Calculated properties

- N6NbRu2Zr3 [No. 156]: DFT (PBEsol) elastic constant C33 372.0 GPa, elastic constant C44 193.2 GPa, Poisson's ratio (Hill average) 0.273, longitudinal speed of sound in a polycrystal 7.750 km/s, transverse speed of sound in a polycrystal 4.329 km/s, elastic Debye temperature 651.7 K
- Ge2LaPdSi [No. 107], under biaxial strain of +1% in the (100) plane: r2SCAN meta-GGA lowest optical phonon at the zone centre (negative if imaginary) 89.96 cm⁻¹
- Rb2KNbO4 [I-42m]: r2SCAN meta-GGA (remark: without LO-TO splitting) highest zone-center phonon 809 cm-1
- CaIn4Sb2 [No. 12]: r2SCAN meta-GGA bulk modulus 37 GPa
- MAX-phase niobium gallium carbide: MACE-MPA-0 (machine-learned potential) lowest optical phonon at the zone centre (negative if imaginary) 79.14 cm⁻¹
- ordered Na0.5Li0.5AuPbTe2 [No. 3], under uniaxial strain of -2% in the [100] direction: DFT (PBEsol) lowest optical phonon at the zone centre (negative if imaginary) 26.72 cm⁻¹
- Al4N3P [No. 8]: r2SCAN meta-GGA lattice constant a 12.07 Å, lattice constant b 3.292 Å, lattice constant c 5.705 Å, density 2.982 g/cm³, mean distance to the nearest neighbour 1.958 Å, β of the conventional cell 117.3 °
- CsIN3Rb [No. 90]: DFT (PBEsol) shear modulus (Hill average) 8.32 GPa, Young's modulus (Hill average) 21.15 GPa, highest zone-centre vibration of the computed cell 2092 cm⁻¹, energy of mixing from Rb2N3I and Cs2N3I in the P4/mbm structure 4.922 meV/atom, Poisson's ratio (Hill average) 0.272, longitudinal speed of sound in a polycrystal 2.612 km/s